Computed values

Crystal & Symmetry & Case & Theory & Result \\
\hline
Co1 S1 Sb1 & Pca2$_{1}$ & - & DFT-r2SCAN & ΔE$_{f}$ -0.34 eV per atom \\
In4 Mg2 S5 Se3 & R3m & - & DD-r2SCANH with spin-orbit coupling & lowest direct band-to-band transition energy minus band gap in DD-r2SCANH 0.00 eV \\
Cu2 Si2 Th1(104) surface & I4/mmm & - & DFT-r2SCAN & specific surface energy 1.44 J m⁻² \\
Pt1 S1 Si1 & P2$_{1}$3 & temperature: 300 & DFT-HSE06 & lattice part of the thermal conductivity parallel to c at room temperature (Boltzmann transport theory, HSE06 hybrid DFT) 47.19 W m⁻¹ K⁻¹ \\
As1 Be1 In1 Te1 & R3m & - & r2SCAN+rVV10 & average volume per atom 25.5 Å^3/atom \\
Ga6 O14 Sr5 & P2$_{1}$/c & - & DFT-r2SCAN & average volume per atom 14.5 Å^3/atom \\
Al1 B2 Cr2(010) surface & Cmmm & - & DFT-r2SCAN & E$_{vac}$ − E$_{F}$ 4.04 eV \\
Ac2 Hg1 Pd1 & Fm$\bar{3}$m & - & DFT-r2SCAN & mass density 10.48 g/cc; E$_{hull}$ (compound itself excluded from the hull) 89 meV/atom; cohesive energy E$_{c}$ 3.51 eV per atom; DOS(E$_{F}$) 0.61 per eV per atom \\